DFT results

DD-r2SCANH predicts that AuPSe4 (space group P-1) has a computed widest DOS gap near the Fermi level EF of 1.793 eV and a computed energy of the lowest unoccupied state relative to the highest occupied state of 1.793 eV. HSE06 gives TlRbI2 (space group R-3m) a computed widest DOS gap near the Fermi level EF of 3.889 eV and a computed energy of the lowest unoccupied state relative to the highest occupied state of 3.889 eV. DD-RSH-CAM gives an As atom occupying a P lattice site (site 2 of 2) in alpha-P3N5 (space group C2/c) (with 16.7% arsenic) a computed widest DOS gap near the Fermi level EF of 6.555 eV and a computed energy of the lowest unoccupied state relative to the highest occupied state of 6.555 eV. In experiments on P3N5 (amorphous), the optical gap is 5.1 eV (film, approximate value). HSE06 predicts that zinc blende ZnPo has a computed widest DOS gap near the Fermi level EF of 0.473 eV and a computed energy of the lowest unoccupied state relative to the highest occupied state of 0.473 eV. HSE06 predicts that a Nb atom occupying a Si lattice site (site 2 of 5) in 15R-SiC (1 of 20 replaced) has a computed widest DOS gap near the Fermi level EF of 2.261 eV, a computed energy of the lowest unoccupied state relative to the highest occupied state of 0.000 eV, a total spin moment ms of the cell of 0.999 μB and a largest on-site spin moment of 0.629 μB. Measurements on undoped SiC (15R, R3m) find a band gap of 2.99 eV (indirect). HISS gives TiHf2GeO8 (space group P2) a computed widest DOS gap near the Fermi level EF of 5.670 eV and a computed energy of the lowest unoccupied state relative to the highest occupied state of 5.670 eV. HSE06 gives a Mg atom occupying a Li lattice site (site 1 of 2) in Li4RbCsAs2 (space group Pmm2) (1 of 16 replaced) a computed widest DOS gap near the Fermi level EF of 1.035 eV and a computed energy of the lowest unoccupied state relative to the highest occupied state of 0.000 eV. HSE06 predicts that Ca2AsH (space group Cmcm) has a computed widest DOS gap near the Fermi level EF of 1.781 eV and a computed energy of the lowest unoccupied state relative to the highest occupied state of 1.781 eV. r2SCAN gives a Zn atom occupying an In lattice site in Al4GaInP6 (space group P3m1) (1 of 4 replaced) (remark: doubtful: the moment doesn't fit the electron count, so bands are partly filled on this k-mesh) a computed widest DOS gap near the Fermi level EF of 1.336 eV and a computed energy of the lowest unoccupied state relative to the highest occupied state of 0.000 eV. optB88-vdW gives a Ga atom occupying a Cd lattice site in Cd2Mg2CsAs3 (space group Pmmm) (1 of 8 replaced) a computed widest DOS gap near the Fermi level EF of 0.214 eV and a computed energy of the lowest unoccupied state relative to the highest occupied state of 0.000 eV. HSE06 gives ZnTa2SO5 (space group Pm) (far pair) a computed widest DOS gap near the Fermi level EF of 3.267 eV, a computed energy of the lowest unoccupied state relative to the highest occupied state of 3.267 eV and a pair interaction energy (negative = attractive) of -0.327 eV. HSE06 gives As substituting for O (3-fold site) in YSeO3F (space group P21/m) (16.7% As) a computed widest DOS gap near the Fermi level EF of 2.297 eV and a computed energy of the lowest unoccupied state relative to the highest occupied state of 0.000 eV. HSE06 gives InScN2 (space group Pmc2_1) a computed widest DOS gap near the Fermi level EF of 2.773 eV and a computed energy of the lowest unoccupied state relative to the highest occupied state of 2.773 eV. HSE06 gives a neutral S vacancy defect in MgB2S4 (space group I4/m) (simulation box of 56 atoms) a computed widest DOS gap near the Fermi level EF of 2.898 eV and a computed energy of the lowest unoccupied state relative to the highest occupied state of 2.898 eV. HSE06 gives S substituting for O in Rb2PdO2 (space group Immm) (1 in 14) a computed widest DOS gap near the Fermi level EF of 2.957 eV and a computed energy of the lowest unoccupied state relative to the highest occupied state of 2.957 eV. r2SCAN gives a neutral O vacancy defect (site 3 of 4) in ZnGd2O4 (space group C2/m) (simulation box of 28 atoms) a computed widest DOS gap near the Fermi level EF of 2.670 eV and a computed energy of the lowest unoccupied state relative to the highest occupied state of 2.670 eV.